Simulation summary

When Co4Ni3Pd (space group P4/mmm) is calculated with r²SCAN, the magnetic moment is 1.27 Bohr magnetons per atom. We ran PBEsol+DMFT at 600 K with a fixed double counting, paramagnetic on MoTe4Ti2 (space group C2/m) (double counting: fixed, bands: pbesol, kelvin: 600) and found that its DMFT-calculated electronic gap of the paramagnet is 0.0 eV, its DMFT long-time local moment along one axis in the paramagnetic state, maximum over sites is 1.35 μB and its maximum instantaneous local moment along a single axis (DMFT) is 2.14 μB. When brookite (titanium dioxide) is calculated with r2SCAN+rVV10, the calculated smallest direct gap is 2.72 eV. As measured, it has a band gap of 3.2 eV (brookite, approximate). We ran HSE06+D3 on w-boron nitride (space group P6_3mc) and found that its calculated electronic band gap is 6.49 eV. In the lab, BN (h-BN, P63/mmc) shows a band gap of 5.97 eV (approximate). When Mn4Pd3Zn (space group Pmmm) is calculated with r²SCAN, the shear modulus G is 59 GPa and the Young modulus is 153 GPa. We ran GGA-PBEsol on Co2N3Ti4 (space group P4/mmm) and found that its cell volume per atom is 10.2 A^3/atom. We ran r2SCAN+U on Ge2O6Ti (space group Pbcn) and found that its magnetic moment is 0.00 Bohr magnetons per atom. When Ge2Mn2TiZr (space group Pmc2_1) is calculated with r²SCAN, the highest magnetic moment on any atom is 3.37 μB, the μ_0M_s is 0.01 T, the modulus of the electron spin polarization P(EF) is 20 % and the magnetic energy difference ΔE = E_other − EFM (lowest-energy other order) is -29 meV per magnetic atom.